| Compound | Symmetry | System | Method | Remark | Result |
|---|---|---|---|---|---|
| WMoSi4 | - | (100) film, about 8 Å thick ({001} on the underlying tetragonal axes), with Al for the outermost Si | GGA-PBE | - | electronic DOS in a window of about ±0.2 eV centered on the Fermi energy 0.772 states/eV per atom |
| (001)-oriented Fe2Co3 surface | No. 139 | 7.1 Å slab | GGA-PBE | doubtful | electronic DOS in a window of about ±0.2 eV centered on the Fermi energy 0.697 states/eV per atom |
| PtNiSi2 | Pmn21 | - | GGA-PBEsol | - | electronic DOS in a window of about ±0.2 eV centered on the Fermi energy 0.278 states/eV per atom |
| Co | - | (111) film, about 8 Å thick, with Rh for the outermost Co | PBE+rVV10L | - | electronic DOS in a window of about ±0.2 eV centered on the Fermi energy 1.469 states/eV per atom; spin polarization near the Fermi level -35.52 %; highest spin magnetic moment among all atomic sites 1.817 μ_B |
| (110)-oriented IrO2 surface | No. 205 | 3.4 Å slab | r²SCAN | - | electronic DOS in a window of about ±0.2 eV centered on the Fermi energy 0.293 states/eV per atom |
| PdNiSi2 | Pmn21 | (100) surface, 3.4 Å film | GGA-PBE | doubtful | electronic DOS in a window of about ±0.2 eV centered on the Fermi energy 0.478 states/eV per atom |
| (001)-oriented rock-salt TiN surface | - | 6.3 Å slab | GGA-PBE | - | electronic DOS in a window of about ±0.2 eV centered on the Fermi energy 0.404 states/eV per atom |
| (010)-oriented Hf4CN3 surface | No. 12 | 8.0 Å slab | GGA-PBEsol | - | electronic DOS in a window of about ±0.2 eV centered on the Fermi energy 0.473 states/eV per atom |
| rock-salt LaSb | Fm-3m | - | rev-vdW-DF2 | doubtful | electronic DOS in a window of about ±0.2 eV centered on the Fermi energy 0.131 states/eV per atom |
| V2RuFe | No. 123 | - | GGA-PBEsol | - | electronic DOS in a window of about ±0.2 eV centered on the Fermi energy 1.241 states/eV per atom; mean carrier speed at the Fermi energy 2.228 10⁵ m/s; spin polarization near the Fermi level 43.31 %; highest spin magnetic moment among all atomic sites 1.337 μ_B |
| ZrMoIr2Si2 | Pmc21 | (010) surface, 14.5 Å film | GGA-PBEsol | - | electronic DOS in a window of about ±0.2 eV centered on the Fermi energy 0.698 states/eV per atom |
| TiMo2 | Fmmm | (010) surface, 4.6 Å film | GGA-PBE | - | electronic DOS in a window of about ±0.2 eV centered on the Fermi energy 1.558 states/eV per atom |
| Sr2FeO3Cl | P4/nmm | (100) surface, 7.7 Å film | GGA-PBEsol | not the ground state | electronic DOS in a window of about ±0.2 eV centered on the Fermi energy 0.199 states/eV per atom; spin polarization near the Fermi level -70.26 % |
| (11-20)-oriented NiFe surface | No. 187 | 8.6 Å slab | GGA-PBEsol | - | electronic DOS in a window of about ±0.2 eV centered on the Fermi energy 0.929 states/eV per atom; highest spin magnetic moment among all atomic sites 2.915 μ_B |
| TiVMnFe | P4mm | (110) surface, 6.1 Å film | GGA-PBEsol | doubtful | electronic DOS in a window of about ±0.2 eV centered on the Fermi energy 1.215 states/eV per atom |
| (0001)-oriented hexagonal close-packed Ru surface | - | 10.6 Å slab | GGA-PBEsol | - | electronic DOS in a window of about ±0.2 eV centered on the Fermi energy 1.136 states/eV per atom |
| Sr2FeO4 | - | (001) film, about 12 Å thick (on the ordered crystal's own axes), with Pb for the outermost Sr | GGA-PBE | doubtful | electronic DOS in a window of about ±0.2 eV centered on the Fermi energy 0.212 states/eV per atom; spin polarization near the Fermi level -45.12 % |
| CoFe | - | thin film exposing the (110) face, with a thickness of about 8 Å | rev-vdW-DF2 | - | electronic DOS in a window of about ±0.2 eV centered on the Fermi energy 0.734 states/eV per atom; spin polarization near the Fermi level -58.70 %; highest spin magnetic moment among all atomic sites 2.848 μ_B |
| Heusler MnFe2Si | - | - | DFT-LDA | - | electronic DOS in a window of about ±0.2 eV centered on the Fermi energy 1.014 states/eV per atom; mean carrier speed at the Fermi energy 1.351 10⁵ m/s; spin polarization near the Fermi level 95.20 %; highest spin magnetic moment among all atomic sites 2.278 μ_B |
| (0001)-oriented AgMg3 surface | No. 194 | 4.9 Å slab | LDA (VWN) | - | electronic DOS in a window of about ±0.2 eV centered on the Fermi energy 0.551 states/eV per atom |
| Ta3Nb2 | No. 12 | - | DFT-LDA | - | electronic DOS in a window of about ±0.2 eV centered on the Fermi energy 1.327 states/eV per atom |
| (001)-oriented TaW2 surface | No. 69 | 6.8 Å slab | WC | - | electronic DOS in a window of about ±0.2 eV centered on the Fermi energy 0.884 states/eV per atom |
| (10-10)-oriented stage-1 LiC6 surface | - | 14.9 Å slab | r²SCAN | - | electronic DOS in a window of about ±0.2 eV centered on the Fermi energy 0.243 states/eV per atom |
| Ti2SiGe | C2/m | (010) surface, 7.3 Å film | DFT-LDA | - | electronic DOS in a window of about ±0.2 eV centered on the Fermi energy 0.884 states/eV per atom |